DFT results

* CF₃COOH on Si(111) terminated by one H atom per surface Si atom, molecular adsorption, coverage 0.87 nm⁻²: r2SCAN+rVV10 (remark: not checked against measurements; at best metastable, as a reacted form is lower in r2SCAN+rVV10) adsorption energy (negative if bound) -0.26 eV
* GaEt3 adsorbed on amorphous SiO2 with 4.1 Si-CH3 per nm², coverage 0.69 per nm², intact: rev-vdW-DF2//r2SCAN+rVV10 (remark: not checked against measurements; one small patch, and a learned potential made the glass) adsorption energy (negative if bound) -0.64 eV
* SiF₄ adsorbate on 4H-SiC(0001) with a complete Si–OH termination layer, molecular adsorption, coverage 1.02 nm⁻²: ωB97M-V//r2SCAN+rVV10 (remark: not checked against measurements; an idealized termination) adsorption energy (negative if bound) -0.31 eV
* Ru(EtCp)2 adsorbed on a free monolayer of MoS2, with one top S in 16 missing, molecular adsorption, coverage 0.72 nm⁻²: RPBE-D3//r2SCAN+rVV10 (remark: not checked against measurements; the gap nearly closes, so it's sensitive to the cell and method) adsorption energy (negative if bound) -0.89 eV
* SiCl₂ adsorbed on the NiSi (010) facet terminated by nickel and silicon (b axis shortest, c axis longest): optB88-vdW//rev-vdW-DF2 (remark: the same calculation in rev-vdW-DF2 missed its lab check) adsorption energy E_ads (negative = bound) -2.61 eV, ΔEf (vs. HCl(g), SiH₄(g), H₂(g)) -2.86 eV
* HF on amorphous Al₂O₃ (7.2 F per nm²), molecular adsorption, coverage 0.90 nm⁻²: RPA@PBEsol//r2SCAN+rVV10 (remark: not checked against measurements; one small patch, and a learned potential made the glass; the surface is metastable, as it has a lower form; at best metastable, as a reacted form is lower in r2SCAN+rVV10; a bond of the surface opens) adsorption energy (negative if bound) -0.80 eV
* SiH₃N(CH₃)₂ adspecies on the Si termination of NiSi₂(111): r2SCAN+rVV10//rev-vdW-DF2 (remark: the same calculation in rev-vdW-DF2 missed its lab check) adsorption energy E_ads (negative = bound) -1.06 eV, formation energy ΔEf with respect to gaseous CH₄, NH₃, SiH₄ and H₂ 0.80 eV
* 1,2,4-triazole adsorbed on amorphous Si3N4 with 4.3 NH2 and 4.3 NH per nm², molecular adsorption, coverage 0.86 nm⁻²: r2SCAN+rVV10 (remark: not checked against measurements; one small patch, and a learned potential made the glass; the surface is metastable, as it has a lower form) adsorption energy (negative if bound) -1.09 eV